Task: estimate the r²SCAN result for an O atom (bonded to 2 Ga and 1 Zn; 3.97 Å from the defect) at an O vacancy holding two H (charge 0; as two H on metals; the missing O was bonded to 3 Ga; nearest metals Ga at 1.7 Å, Ga at 1.9 Å, Ga at 2.0 Å, Ga at 3.2 Å and Zn at 3.2 Å) in Ga-Zn-O in the amorphous phase (Ga:Zn at. ratio 5:1) (remark: such values missed their lab check; a learned potential made the glass; includes a lasting rearrangement of the glass).
Answer: C_Q(¹⁷O) 4.98 MHz and asymmetry η_Q of the quadrupole coupling tensor 0.19

Q: What does r²SCAN give for Be diffusion via vacancies in C1 Ta1 (space group Fm-3m, cubic) (replacing carbon, with a carbon-site vacancy as its partner) (remark: not checked against measurements)?
A: The impurity–vacancy binding energy (positive if attractive) is 0.10 eV.

Task: estimate the r²SCAN result for an O atom (bonded to 2 In and 1 Zn; 2.79 Å from the defect) at an O vacancy holding one H (charge +1; as H on metal; the missing O was bonded to 1 In, 1 Ga and 1 Zn; nearest metals Ga at 1.7 Å, In at 2.3 Å, Zn at 2.4 Å, In at 3.3 Å and Zn at 3.3 Å) in amorphous InGaZnO_x (In/Ga/Zn molar ratio 2/1/2) (remark: not checked against measurements; a learned potential made the glass; without the cell's charged background, about 0.2 eV higher per unit of positive charge; with the core hole its sign may differ).
Answer: initial-state O 1s core-level binding energy shift relative to the O average in the defect-free film -0.06 eV and initial-state chemical shift of the O 1s XPS binding energy from the same atom's defect-free value -0.18 eV

Q: What does PBEsol on rescaled r2SCAN geometries give for an additional N atom in a-W36Si14N50 (in one cell, at the most stable site, with nearby atoms Si 1.69, Si 1.74, W 2.15, W 2.30 Å away, without zero-point energy) (remark: not checked against measurements; the glass itself settled at a site, which makes this unsure; a learned potential made the glass)?
A: The solution energy E_sol at the lowest-energy site (per atom, referenced to N2 gas) is -1.20 eV.

Task: estimate the r2SCAN+rVV10 result for the etch step (*N)2(*NH)SiF + HF(g) + HF(g) → (*N)(*NH)SiF2 + *NH + HF(g) (HF breaking the Si-N back bond (to *N), with a second HF as the proton's relay) on β-Si3N4(0001) with 6.0 OH and 6.0 NH per nm² (1.50 nm² cell) (remark: this method missed its lab check on barriers; the surface is metastable, as it has a lower form).
Answer: ΔE‡ relative to the adsorbed reactants 1.20 eV

Task: estimate the HSE result for a germanium dangling bond back-bonded to three germanium atoms near the interface of GeO2 with Ge(001) (1.5 Å into the Ge from interface 2, total charge 0, reaction: Ge• + HCl → Ge-Cl + H) (remark: one path at one site in one model; the released atom ends up bonded, not free; an end point may not be fully relaxed; the path dips below its start; the reactants have a lower arrangement; not checked against measurements).
Answer: ΔE = E_final − E_initial 0.01 eV

Q: What does transition-state theory on r2SCAN+rVV10 give for the etch step (*O)SiF3 + HF(g) + NH3(g) → *OH + NH3(g) + SiF4(g) (HF breaking the last Si-O back bond, with NH3 as the proton's relay; once the site has reacted with 1 HF) on low-quartz SiO2 (0001) surface capped with F at 9.7 atoms per nm² (A_cell = 1.44 nm²) (remark: this method missed its lab check on barriers; a barrierless path may exist; the products lie above the transition state)?
A: The decimal logarithm of the rate constant for barrier crossing from an intermediate, k in s⁻¹, 25 °C is 2.2, the decimal logarithm of the rate constant for barrier crossing from an intermediate, k in s⁻¹, 250 °C is 6.6 and the decimal logarithm of the rate constant for barrier crossing from an intermediate, k in s⁻¹, 600 °C is 9.0.

Q: What does transition-state theory on RPBE//r2SCAN+rVV10 give for the reaction Cl* + H* → HCl(g) (recombinative desorption) at the two atoms of one dimer (Ga-Cl and As-H) on otherwise bare GaAs(001)-c(4×4)α surface (middle dimer in its block, cell area 1.28 nm²) (remark: r2SCAN+rVV10 missed its lab check on barriers)?
A: The log10 k (k in s⁻¹) at 400 °C is 5.6, the log10 k (k in s⁻¹) at 550 °C is 7.0 and the log10 k (k in s⁻¹) at 700 °C is 7.9.

Q: What does r2SCAN+rVV10 give for the band of the rock of CH3 bonded to C (mixed with the twist of CH2 bonded to C and Zn; wag of CH2 bonded to C and Zn; the lower in wavenumber of 2 such; 2 modes per cell) at the reacting site after the step O-SiMe3* + ZnEt2 → O-ZnEt* + SiMe3Et (earlier: SiMe3(NMe2) binds at O-H and loses NMe2 as HNMe2) on surface-hydroxylated α-Al2O3(0001) with bridge-bonded OH at an areal density of 15.3 nm⁻² (1.4 nm² per periodic cell) (remark: such values missed their lab check in r2SCAN+rVV10; the product may have lower forms)?
A: The intensity-weighted mean harmonic frequency is 940 cm⁻¹ and the harmonic band position after H → D exchange is 685 cm⁻¹.

Q: What does HSE give for t-Hf0.5Zr0.5O2 (space group P42/nmc) co-doped with 6.25% Gd and 3.12% Ti on cation sites plus 1.56% compensating V_O per O site (fully relaxed, single Zr15Hf14Gd2TiO63 SQS) (remark: not checked against measurements)?
A: The ⟨ε_∞⟩ is 4.58.

Task: estimate the rev-vdW-DF2 result for an ordered monolayer of the alkyne C8H6 (R-C≡CH → RCC* + ½ H2, R = phenyl) on Pt(111) (clean surface) (1-molecule cell, 3.75 molecules/nm²) (remark: not checked against measurements).
Answer: grafting energy per molecule from the vapour onto the ungrafted surface (favourable when negative) -1.73 eV, monolayer formation energy per unit area from the uncoated surface and the gas (negative if favourable) -6.5 eV/nm² and work function Φ of the uncoated substrate 5.99 eV

Task: estimate the ωB97M-V/SMD//B3LYP-D4 result for Si-H bond cleavage in SiH(SiH3)2-H (Si cluster model) by aqueous HF (etchant 1 mol dm⁻³, 1 additional explicit solvent water, direct route with no adduct) (remark: this method missed its lab check).
Answer: free energy of the pre-reaction complex with respect to the isolated reactants at 25 °C 27.9 kJ mol⁻¹, activation free energy ΔG‡ for Si–H scission with Si–F bond formation and H transfer at 25 °C (referenced to infinitely separated reactants) 146.5 kJ mol⁻¹ and product-complex free energy at 25 °C, referenced to the free reactants -36.8 kJ mol⁻¹

Q: What does RPBE//rev-vdW-DF2 give for RuH2(PF3)4(ads) on RuAl(100) (Al-term., 2.5 CH3/nm² preadsorbed) (slab cell with a surface area of 1.61 nm²) (remark: the same calculation in rev-vdW-DF2 missed its lab check on clean surfaces; an adsorbed state may be short-lived)?
A: The binding energy to the surface (negative if bound) is 0.38 eV.

Task: estimate the r2SCAN with HSE06 band edges result for Bi incorporated on the Nb sublattice in B-Nb2O5 (space group C2/c, monoclinic) (remark: spin-orbit coupling matters here, and is left out; the host's gap is unsure).
Answer: (0/2−) defect level above the top of the valence band 2.34 eV and (0/2−) defect level below the bottom of the conduction band 1.72 eV

Task: estimate the HSE result for Se incorporated on the N sublattice in Al7 Ga1 N8 (space group Cm, monoclinic) (ordered alloy, Wyckoff 4b, NN: 3 Al + 1 Ga, d_avg = 1.90 Å) (remark: a lower state may be missing; a charge may not be stable; the host's gap may be too narrow; this method missed its lab check).
Answer: (0/−) defect level above the top of the valence band 5.19 eV and (0/−) defect level below the bottom of the conduction band 0.04 eV

Q: What does PBEsol on r2SCAN geometries give for interstitial Os diffusion in C1 N1 Ti2 (space group I41/amd, tetragonal) (alloy with an ordered atomic arrangement) (remark: not checked against measurements)?
A: The migration energy along [100] is 1.03 eV, the activation energy for migration in three dimensions is 1.29 eV and the formation energy of the highest transition state for Os migration, referenced to bulk Os is 11.09 eV.

Task: estimate the LDA result for WSe2 (6L, AbA-BcB-AbA-BcB-CaC-BcB) (stacking sequence read from the bottom up, capital letters denote anions) (remark: not checked against measurements).
Answer: lattice const. (fixed to the 1L value) 3.252 Å, electrostatic potential jump from the vacuum below to the vacuum above -65.5 mV and out-of-plane 2D polarization (positive upward) -0.580 pC/m

Task: estimate the r²SCAN result for C incorporated on the O sublattice in rutile SnO2 (space group P42/mnm, tetragonal) (net magnetization 0 μB (q = +4), 1 μB (q = +3), metastable geometry for q = +3) (remark: it has rearranged away from the named sites; one charge is never the lowest (negative U); the same atoms are lower as another defect).
Answer: mass-weighted lattice relaxation ΔQ between the +4 and +3 charge states 2.56 amu^½ Å and maximum atomic displacement between charge states +4 and +3 0.14 Å

Task: estimate the RPBE//r2SCAN+rVV10 result for a neutral Ge atom on In's site in clean InN(0001)-2×2 with In adatoms (1.30 nm² cell) (remark: r2SCAN+rVV10 missed its lab check; the polar slab has an unscreened field).
Answer: segregation energy to the adatom position, referenced to the fifth layer (negative if favorable) 0.55 eV, segregation energy from the fifth atomic plane to a site in the topmost plane that bears an adatom (negative means favourable) -0.15 eV, segregation energy E(threefold top-layer site) − E(atomic layer 5) 0.32 eV and relative energy of the impurity in the third vs. the fifth atomic layer (negative if the third is more stable) -0.18 eV

Task: estimate the result of a mean-field microkinetic model on optB88-vdW//rev-vdW-DF2 (worse than guessing on published processes) for thermal ALD of Ru on Ru(0001) from Ru(dmpd)2, then NH3, then H2 (doses: 10 Pa for 2 s then 100 Pa for 10 s then 100 Pa for 10 s, with 5 s purges, dmpd: 2,4-dimethylpentadienyl) (remark: this model missed its lab check; the model has no sink for the precursor's carbon, so any that stays limits growth; self-limited growth, with solid C favoured).
Answer: net Ru atom uptake per ALD cycle at 400 °C 0.78 atoms/nm²

Task: estimate the HSE06 on r2SCAN geometries result for Li on Ga's site at the threading edge (a-type) dislocation in GaN (space group P63mc) (Burgers vector 1/3⟨11-20⟩, line along [0001], glide plane (1-100), core structure: 5/7 ring, one defect per 10.4 Å of line) (remark: the same calculation in r2SCAN missed its lab check in Si).
Answer: binding energy to the dislocation (positive = attractive) at a Fermi level 1.6 eV above the VBM 3.07 eV and binding energy to the dislocation (positive = attractive) at a Fermi level 2.8 eV above the VBM 0.98 eV

Task: estimate the B3LYP-D4/C-PCM result for aqueous H2O2 oxidation of Si–H in Si(SiH3)2(OH)-H with F⁻ present, a cluster model of Si (3 extra explicit H2O, preassociated etchant at 1 mol/L, multistep oxidation) (remark: this method missed its lab check).
Answer: free-energy increase ΔG at 25 °C between the two states identified by ωB97M-V as setting the barrier 89.4 kJ mol⁻¹

Q: What does r2SCAN+rVV10 give for a single Nb atom adsorbed on W(100) (remark: this method missed its lab check on barriers; the slab's magnetism may be an artefact)?
A: The ΔE_hop, easy direction is 1.547 eV, the ΔE_hop, second easiest direction is 2.199 eV and the barrier for replacement of a surface-layer atom by the adatom (exchange process) is 2.228 eV.

Q: What does LDA give for vacancy-compensated Nd-doped Pca2₁ HfO2, Nd on 6.25% of cation sites and vacancies on 1.56% of O sites ((001) epitaxial film, biaxial strain of -2%, alloy modelled by one Hf30Nd2O63 SQS, spatially uniform switching by oxygen transit through the metal planes, via Pbcm) (remark: not checked against measurements)?
A: The energy of the polarization-reversed state with respect to the starting state, for a fixed dopant arrangement is 3.7 meV per formula unit and the c-axis spontaneous polarization, half the polarization change on switching is 66.4 μC/cm².

Task: estimate the RPBE//rev-vdW-DF2 result for the reaction MoO2Cl2* → MoO2Cl* + Cl* on Si-terminated Mo3Si(110) precovered with 17.7 Mo per nm² (1.35 nm² cell).
Answer: E_TS − E(gas-phase reactant) -5.58 eV

Q: What does harmonic transition-state theory on RPBE//rev-vdW-DF2 give for the reaction MoCp(CO)2(NO)* → Mo(cyclo[CCHCHCHCH])(CO)2(NO)* + H* on Mo(110) precovered with 6.8 O per nm² (slab cell with a surface area of 1.75 nm²) (remark: the barrier may be too high, as the path starts above the reactants' lowest state; may be too fast, as any rise to the separated fragments isn't counted)?
A: The log₁₀ of the reaction probability per gas-surface collision at 300 °C, without blocking by the layer is -0.1.

Q: What does r²SCAN give for O on N's site next to Ti on Al's site in wurtzite AlN (space group P63mc) (in its lowest form at each charge) (remark: not checked against measurements)?
A: The trace of the relaxation volume tensor for q = -1, E_F at the VBM is 7.0 Å^3, the relaxation volume in charge state -1 with the Fermi level at the conduction band minimum is 0.3 Å^3, the biaxial strain coefficient of the formation energy ((001) plane, tensile strain positive) in charge state -1, Fermi energy at the valence-band maximum is -305 meV/%, the rate of change of the formation energy with uniaxial-stress tensile strain along [100], q = -1, Fermi energy at the valence band edge, lowest value over orientations is -113 meV/% and the formation energy change per unit tensile strain under [100] uniaxial stress, highest value over orientations, q = -1, E_F at the valence band maximum is -104 meV/%.

Q: What does HSE give for V_O with 2 Al replacing 2 adjacent Hf near the a-HfO2/a-In2O3 interface (2.0 Å deep in a-HfO2, measured from interface 1) (remark: one site in one model; this method missed its lab check)?
A: The a_iso (17O, atom with the most spin, q = +1) is -41.3 MHz.

Q: What does r²SCAN give for a Ga atom (with a share of the trapped electrons; neighbours O at 1.85 and 1.86 Å; nearest metal In at 2.76 Å; 2.73 Å from the defect) at an O vacancy (charge 0; the missing O was bonded to 1 In and 2 Zn; nearest metals Zn at 1.9 Å, Zn at 2.0 Å, Ga at 2.7 Å, In at 2.7 Å and Zn at 3.5 Å) in amorphous In-Ga-Zn oxide (In:Ga:Zn = 1:1:2) (remark: such values missed their lab check; a learned potential made the glass)?
A: The ⁷¹Ga quadrupole coupling constant (C_Q) is 53.8 MHz and the asymmetry η_Q of the quadrupole coupling tensor is 0.41.

Q: What does BEEF-vdW on rescaled rev-vdW-DF2 geometries give for inward migration of F at the Si-terminated h-MoSi2(10-11) surface (9.8 at./nm² of adsorbed F (7 per simulation cell), weakest-bound atom migrating from the shallower (≤ 2.15 Å) to the deeper (2.15–4.3 Å) subsurface region, most stable site in each, others as surface spectators) (remark: not checked against measurements; a whole plane shifted sideways, so it may depend on the slab's size)?
A: The overall classical barrier height (ZPE excluded) is 1.13 eV.

Q: What does HSE give for Fe in an interstitial position in Al8 As7 Sb1 (space group F-43m, cubic) (alloy with an ordered atomic arrangement) (remark: a lower state may be missing; this method missed its lab check)?
A: The minimum stable charge q_min is 0.00 e.

Q: What does r2SCAN on r2SCAN+rVV10 geometries give for one N2 molecule in glassy Sc2O3 (most stable site in a single supercell, center 1.29 Å from the nearest unperturbed host atom, shortest guest–host distance d(N–Sc) = 2.36 Å) (remark: not checked against measurements; a learned potential made the glass; bonds of the glass change; for the intact gas, which may also react with the glass)?
A: The ΔE_sol (free gas → dissolved state, negative if exothermic) is 2.17 eV.